First-principles data

Compound, System, Functional, Remark, "Fermi level, counted upwards from the conduction band minimum, at which the ion takes two electrons and parts into a neutral O vacancy and a distant ion (charge +1) [eV]"
Cl on O's site in amorphous In-Ga oxide (In:Ga = 1:1), "at an O site originally bonded to Ga at 1.83 Å, In at 2.11 Å, In at 2.16 Å", HISS, a learned potential made the glass; not checked against measurements; one site in one model, 0.52
F on O's site in amorphous In-Ga-Zn oxide (In:Ga:Zn = 3:1:1), mean over sites, HISS, "a learned potential made the glass; not checked against measurements; the sites that gave a value needn't be typical; some of the neutral vacancies are shallow in r2SCAN, and may ionise in a larger cell", 0.54